r²SCAN+rVV10 predicts that a neutral missing O atom in MnN₂O₆ in Pa3̄ (O-rich conditions) has a formation energy of 1.35 eV.
r2SCAN meta-GGA gives a neutral Nd vacancy in Nd2O2(CO3) in Cmcm (Nd-rich) a formation energy of 14.63 eV.
r²SCAN+rVV10 predicts that a neutral missing Bi atom in As₁₁Bi₅O₂₃ in P1 (Bi-rich conditions) has a formation energy of 1.56 eV.
r2SCAN meta-GGA predicts that a neutral O vacancy in PbB2O4 in Pccn (O-rich) has a formation energy of 5.59 eV.
r²SCAN+rVV10 predicts that a neutral Er vacancy in Er2RhSi3 in Fddd (Er-rich) has a formation energy of 4.96 eV.
r2SCAN meta-GGA predicts that a neutral missing N atom in AsHf₁₂Li₂₄N₂₃ in P31m (N-rich conditions) has a formation energy of 4.29 eV.
r²SCAN+rVV10 predicts that a neutral Cd vacancy in BaCd4Al12Se9S12 in Fmm2 (Cd-rich) has a formation energy of -0.03 eV.
r2SCAN meta-GGA gives a neutral missing O atom in platinum titanium oxide PtTi₇O₁₆ in P4̄2m (O-rich conditions) a formation energy of 2.15 eV.
r2SCAN meta-GGA predicts that a neutral missing N atom in CN₂Ti₃ in Immm (N-rich conditions) has a formation energy of 2.94 eV.
r2SCAN meta-GGA predicts that a neutral missing N atom in scandium zirconium nitride ScZr₃N in Pm3̄m (N-rich conditions) has a formation energy of 4.27 eV.
r2SCAN meta-GGA predicts that a neutral N vacancy in NaHf2N3 in P-3m1 (N-rich) has a formation energy of 4.46 eV.
r2SCAN meta-GGA gives a neutral missing N atom in beryllium titanium nitride Be₅TiN₄ in Pmma (N-rich conditions) a formation energy of 4.94 eV.
r2SCAN meta-GGA predicts that a neutral Y vacancy in Y4AgSi3As2 in R-3m (Y-rich) has a formation energy of 4.07 eV.
r2SCAN meta-GGA predicts that a neutral missing Ca atom in rubidium calcium gold arsenide RbCaAu₂As₂ in P3̄m1 (Ca-rich conditions) has a formation energy of 4.63 eV.
r²SCAN+U predicts that a neutral Sn vacancy in Na9Ni5Sn5O19 in P1 (Sn-rich) has a formation energy of 1.48 eV.
r2SCAN meta-GGA predicts that a neutral missing O atom in As₆CdHfO₂₄Sc₄ in Cm (O-rich conditions) has a formation energy of 1.79 eV.
r²SCAN+rVV10 gives a neutral missing Te atom in Ba₃Ge₂Si₂Te in Cm (Te-rich conditions) a formation energy of 3.91 eV.
r²SCAN+rVV10 predicts that a neutral Te vacancy in Ge5As2Te8 in P-3m1 (Te-rich) has a formation energy of 1.44 eV.
r2SCAN meta-GGA gives a neutral N vacancy in CsNbN2 in I-42d (N-rich) a formation energy of 3.71 eV.
r²SCAN+U predicts that a neutral missing O atom in O₅SbV in C2/c (O-rich conditions) has a formation energy of 2.83 eV.
r²SCAN+U gives a neutral missing O atom in zircon-type LaO₄V (O-rich conditions) a formation energy of 5.60 eV.
r2SCAN meta-GGA predicts that a neutral missing O atom in AlAsO₄ in P2₁/c (O-rich conditions) has a formation energy of 2.87 eV.
r2SCAN meta-GGA predicts that a neutral missing N atom in BN₂Na₃ in P2₁/c (N-rich conditions) has a formation energy of 3.46 eV.
r²SCAN+rVV10 gives a neutral missing Se atom in strontium tin selenide Sr₃Sn₂Se₅ in P1 (Se-rich conditions) a formation energy of 2.84 eV.